Simulation summary

We ran DFT-PBEsol on orthorhombic Ta-Ga compound TaGa3 (Fmmm, orthorhombic) (remark: doubtful: it relaxed to a cell whose proportions differ from the given one's by over 8%) and found that its density of states within about 0.4 eV of the Fermi energy is 0.247 states/eV per atom and its maximum zone-centre phonon frequency ω_max of the modelled cell is 244.9 cm-1.
When monoclinic La3SbBiAs (C2/c, monoclinic) (under 1.5 GPa) is calculated with hybrid DFT (HSE06), the density of states within about 0.4 eV of the Fermi energy is 0.103 states/eV per atom.
We ran AM05 on HfZr2Rh6Ga3 (Immm) and found that its density of states within about 0.4 eV of the Fermi energy is 0.319 states/eV per atom.
When L10 PdZn is calculated with DFT (LDA), the density of states within about 0.4 eV of the Fermi energy is 0.322 states/eV per atom.
We ran hybrid DFT (HSE06) on orthorhombic In4SiGeS2Te4 (Amm2, orthorhombic) (under 1 GPa) and found that its density of states within about 0.4 eV of the Fermi energy is 0.339 states/eV per atom.
We ran HSE06+D3(BJ) on monoclinic hafnium tantalum platinum sulfide (HfTa2Pt2S10) (C2/m, monoclinic) (biaxial ε∥ = -1.5%, (100) plane) and found that its density of states within about 0.4 eV of the Fermi energy is 0.212 states/eV per atom, its strain energy per atom is 4.280 meV/atom and its average in-plane normal stress (+ tensile, − compressive) is -2.438 GPa.
When Ti4Ta4SiGe3 (Amm2) (+1.2% biaxial strain in the (100) plane) is calculated with DFT (r2SCAN), the density of states within about 0.4 eV of the Fermi energy is 0.573 states/eV per atom, the strain energy per atom is 5.726 meV/atom and the average in-plane normal stress (+ tensile, − compressive) is 4.439 GPa.
We ran DFT (r2SCAN) on monoclinic Au-In compound Au6In (C2/m, monoclinic) and found that its density of states within about 0.4 eV of the Fermi energy is 0.276 states/eV per atom and its maximum zone-centre phonon frequency ω_max of the modelled cell is 132.1 cm-1.
When Sc8Zr2ZnHg (I4/mmm) (-1% uniaxial strain along [110]) is calculated with hybrid DFT (HSE06), the density of states within about 0.4 eV of the Fermi energy is 0.967 states/eV per atom, the strain energy per atom is 0.703 meV/atom and the uniaxial stress (tension positive) is -0.761 GPa.
When Mn3NiN (P-4m2) is calculated with DFT-PBEsol, the density of states within about 0.4 eV of the Fermi energy is 0.941 states/eV per atom, the G_VRH is 97.28 GPa, the Young's modulus (Voigt–Reuss–Hill average) is 245.2 GPa, the elastic stiffness constant C11 is 371.3 GPa, the elastic stiffness constant C12 is 53.93 GPa and the elastic stiffness constant C13 is 85.56 GPa.
We ran HSE12s on pyrite-type silicon diphosphide and found that its density of states within about 0.4 eV of the Fermi energy is 0.080 states/eV per atom.
We ran hybrid DFT (HSE06) on Hf8Ga2SiGe (P422) and found that its density of states within about 0.4 eV of the Fermi energy is 0.527 states/eV per atom and its maximum zone-centre phonon frequency ω_max of the modelled cell is 308.0 cm-1.
We ran r²SCAN+SOC on orthorhombic Zr-Pd-Li compound ZrPdLi (Fmm2, orthorhombic) and found that its density of states within about 0.4 eV of the Fermi energy is 0.630 states/eV per atom.
We ran AM05 on HfMoGe (Pnma) (+1.5% biaxial strain in the (100) plane) and found that its density of states within about 0.4 eV of the Fermi energy is 0.488 states/eV per atom.
We ran BEEF-vdW on Al3SbTe2 (C2/m) and found that its density of states within about 0.4 eV of the Fermi energy is 0.298 states/eV per atom.
When monoclinic tin manganese telluride (Sn2MnTe4) (C2/m, monoclinic) is calculated with r²SCAN+rVV10, the density of states within about 0.4 eV of the Fermi energy is 0.418 states/eV per atom, the spin polarisation in the vicinity of the Fermi level is 5.05 % and the largest local spin magnetic moment μ_spin is 4.311 μ_B.